formula & symmetry & method & CBM spin splitting (G0W0+SOC, r²SCAN starting point) [eV] & E_g (r²SCAN+G₀W₀+SOC) [eV] & position of the lowest empty d state relative to the CBM from r²SCAN-based G₀W₀ with spin-orbit coupling [eV] \\
\hline
CuCrO4 & Cmcm & spin-polarised G0W0@r²SCAN (with r²SCAN+U's spin-orbit coupling added) & 0.00 & 2.01 & 0.00 \\